{"compound": "PbSi₂", "space_group": "C2/m", "system": "+1.6% biaxial strain in the (001) plane", "method": "PET-OMat-S (machine-learned potential)", "average volume per atom [Å^3/atom]": 26.9}